| Formula | Symmetry | Method | Result |
|---|---|---|---|
| La6RhO12 | R-3 | DFT-HSE06 | phonon mean free path at 50% cumulative lattice thermal conductivity at 300 K (BTE, HSE06) 32.2 nm; Γ_4ph/Γ_total of heat-carrying modes (300 K, BTE, HSE06) 6.8 % |
| LiVRuSi | P4/nmm | DFT-HSE06 | phonon mean free path at 50% cumulative lattice thermal conductivity at 300 K (BTE, HSE06) 21.9 nm; Γ_4ph/Γ_total of heat-carrying modes (300 K, BTE, HSE06) 5.5 %; increase in lattice thermal conductivity on isotopic purification at 300 K (HSE06) 7.9 % |
| MgMnB2O5 | P-1 | DFT-HSE06 | phonon mean free path at 50% cumulative lattice thermal conductivity at 300 K (BTE, HSE06) 22.9 nm; Γ_4ph/Γ_total of heat-carrying modes (300 K, BTE, HSE06) 10.8 % |
| BCAO (BaCo2(AsO4)2) | R-3 | DFT-HSE06 | phonon mean free path at 50% cumulative lattice thermal conductivity at 300 K (BTE, HSE06) 5.4 nm; Γ_4ph/Γ_total of heat-carrying modes (300 K, BTE, HSE06) 15.0 % |
| CuMgO2 | Cmme | DFT-HSE06 | phonon mean free path at 50% cumulative lattice thermal conductivity at 300 K (BTE, HSE06) 48.0 nm; Γ_4ph/Γ_total of heat-carrying modes (300 K, BTE, HSE06) 8.5 % |
| ZnNi9O10 | P-1 | DFT-HSE06 | phonon mean free path at 50% cumulative lattice thermal conductivity at 300 K (BTE, HSE06) 84.7 nm; Γ_4ph/Γ_total of heat-carrying modes (300 K, BTE, HSE06) 6.1 % |
| pentacalcium trialuminate (Ca5Al6O14) | Cmc21 | DFT-HSE06 | phonon mean free path at 50% cumulative lattice thermal conductivity at 300 K (BTE, HSE06) 24.1 nm; Γ_4ph/Γ_total of heat-carrying modes (300 K, BTE, HSE06) 15.0 % |
| Cu5ZnO8 | I-4m2 | DFT-HSE06 | phonon mean free path at 50% cumulative lattice thermal conductivity at 300 K (BTE, HSE06) 61.3 nm; Γ_4ph/Γ_total of heat-carrying modes (300 K, BTE, HSE06) 6.3 % |
| YCu2O4 | C2/c | DFT-HSE06 | phonon mean free path at 50% cumulative lattice thermal conductivity at 300 K (BTE, HSE06) 72.0 nm; Γ_4ph/Γ_total of heat-carrying modes (300 K, BTE, HSE06) 2.6 % |
| Mg6ZnVO8 | P4/mmm | DFT-HSE06 | phonon mean free path at 50% cumulative lattice thermal conductivity at 300 K (BTE, HSE06) 143.2 nm; Γ_4ph/Γ_total of heat-carrying modes (300 K, BTE, HSE06) 6.0 % |
| GaCrF6 | R32 | DFT-HSE06 | phonon mean free path at 50% cumulative lattice thermal conductivity at 300 K (BTE, HSE06) 24.0 nm; Γ_4ph/Γ_total of heat-carrying modes (300 K, BTE, HSE06) 7.7 % |
| Tl2PbVO4 | Pnma | DFT-HSE06 | phonon mean free path at 50% cumulative lattice thermal conductivity at 300 K (BTE, HSE06) 4.5 nm; Γ_4ph/Γ_total of heat-carrying modes (300 K, BTE, HSE06) 21.9 % |
| AgNi2TeO6 | P1 | DFT-HSE06 | phonon mean free path at 50% cumulative lattice thermal conductivity at 300 K (BTE, HSE06) 40.7 nm; Γ_4ph/Γ_total of heat-carrying modes (300 K, BTE, HSE06) 9.4 % |
| FeSn2SbO8 | P2 | DFT-HSE06 | phonon mean free path at 50% cumulative lattice thermal conductivity at 300 K (BTE, HSE06) 95.4 nm; Γ_4ph/Γ_total of heat-carrying modes (300 K, BTE, HSE06) 2.4 % |
| AgNiCoO4 | Pnma | DFT-HSE06 | phonon mean free path at 50% cumulative lattice thermal conductivity at 300 K (BTE, HSE06) 9.0 nm; Γ_4ph/Γ_total of heat-carrying modes (300 K, BTE, HSE06) 9.0 % |
| Ca5V3O13 | P63/m | DFT-HSE06 | phonon mean free path at 50% cumulative lattice thermal conductivity at 300 K (BTE, HSE06) 15.1 nm; Γ_4ph/Γ_total of heat-carrying modes (300 K, BTE, HSE06) 16.0 % |
| RbCrVO3F3 | P3 | DFT-HSE06 | phonon mean free path at 50% cumulative lattice thermal conductivity at 300 K (BTE, HSE06) 9.9 nm; Γ_4ph/Γ_total of heat-carrying modes (300 K, BTE, HSE06) 12.0 % |